Sc2Pd2Ga in C2/c by r2SCAN => interband ε_2 at 0.5 eV 92, interband ε_2 at 0.75 eV 60, interband ε_2 at 1 eV 40, interband ε_2 at 1.25 eV 31, interband ε_2 at 1.5 eV 22, interband ε_2 at 2 eV 14
Hf3Mn2Zn in P4/mmm by r2SCAN => interband ε_2 at 3 eV 13, interband ε_2 at 5 eV 10
SrPd2Bi2 in P4/nmm by r2SCAN+rVV10 => interband ε_2 at 3 eV 8.7, interband ε_2 at 5 eV 7.4
Zr4PdAu in Cmmm by r2SCAN => interband ε_2 at 3 eV 16, interband ε_2 at 5 eV 9.7
SnTe5 in C2/m by r2SCAN+rVV10 => interband ε_2 at 3 eV 21, interband ε_2 at 5 eV 6.5
AmOBr in P4/nmm by r2SCAN => interband ε_2 at 0.5 eV 3.6, interband ε_2 at 0.75 eV 3.6, interband ε_2 at 1 eV 2.3, interband ε_2 at 1.25 eV 1.3, interband ε_2 at 1.5 eV 0.89, interband ε_2 at 2 eV 0.16
Sc2Mn5B4 in Fmmm by r2SCAN => interband ε_2 at 0.5 eV 38, interband ε_2 at 0.75 eV 36, interband ε_2 at 1 eV 33, interband ε_2 at 1.25 eV 27, interband ε_2 at 1.5 eV 27, interband ε_2 at 2 eV 20
Ti2FeB2 in Cmmm by r2SCAN => interband ε_2 at 3 eV 18, interband ε_2 at 5 eV 11
ordered VW2.5Mo2.5 in C2/m by r2SCAN => interband ε_2 at 0.5 eV 32, interband ε_2 at 0.75 eV 24, interband ε_2 at 1 eV 33, interband ε_2 at 1.25 eV 35, interband ε_2 at 1.5 eV 34, interband ε_2 at 2 eV 26
Y2Ir2Al3 in C2/m by r2SCAN => interband ε_2 at 0.5 eV 40, interband ε_2 at 0.75 eV 41, interband ε_2 at 1 eV 32, interband ε_2 at 1.25 eV 23, interband ε_2 at 1.5 eV 19, interband ε_2 at 2 eV 13
Pd2CuGa8 in C2/m by r2SCAN => interband ε_2 at 3 eV 14, interband ε_2 at 5 eV 6.0
Fe2TaGe in Fm-3m by r2SCAN => interband ε_2 at 0.5 eV 23, interband ε_2 at 0.75 eV 20, interband ε_2 at 1 eV 20, interband ε_2 at 1.25 eV 18, interband ε_2 at 1.5 eV 19, interband ε_2 at 2 eV 21